Calculated properties

We ran HSE06 hybrid DFT on a pair made of a C substitutional on O and a F substitutional on O in monoclinic zirconium oxide (charge 0, spin 1/2, on the O site with 4 Zr at a mean 2.21 Å and the O site with 3 Zr at a mean 2.09 Å, about C1 symmetry, nucleus: Zr with 6 O at 2.07 to 2.33 Å and 1 C at 2.20 Å, 2.2 Å from the atom with the most spin) (remark: this charge is never the stable one; the isotropic part is numerically unsure by about 3 MHz; the isotropic part lacks core polarization) and found that its ⁹¹Zr principal hyperfine coupling constant of smallest magnitude is -1.37 MHz, its A(⁹¹Zr) principal value (middle in magnitude) is -2.52 MHz and its zirconium-91 principal hyperfine coupling (largest in magnitude) is -9.85 MHz.